First-principles data

At the RPBE level, diffusion of the pair of substitutional W and a vacancy on Al sites along the Σ5 (210)[001] symmetric tilt grain boundary in L12 Al3Sc (remark: not checked against measurements) shows a segregation energy relative to the same defect in bulk Al₃Sc (negative = favourable) of -1.14 eV.